Simulation summary

Compound; Space group; Method; Result
CuBaB2O5; C2; r²SCAN; "44 component of the elastic stiffness tensor in Voigt notation 14.7 GPa; 55 component of the elastic stiffness tensor in Voigt notation 23.5 GPa; 66 component of the elastic stiffness tensor in Voigt notation 39.3 GPa; 15 component of the elastic stiffness tensor in Voigt notation -12.1 GPa; 25 component of the elastic stiffness tensor in Voigt notation 7.6 GPa; 35 component of the elastic stiffness tensor in Voigt notation 2.3 GPa"
AlPd6Hf; P4/mmm; r²SCAN; "11 component of the elastic stiffness tensor in Voigt notation 308 GPa; 12 component of the elastic stiffness tensor in Voigt notation 101 GPa; 13 component of the elastic stiffness tensor in Voigt notation 154 GPa; 33 component of the elastic stiffness tensor in Voigt notation 250 GPa; 44 component of the elastic stiffness tensor in Voigt notation 103 GPa; 66 component of the elastic stiffness tensor in Voigt notation 20.3 GPa"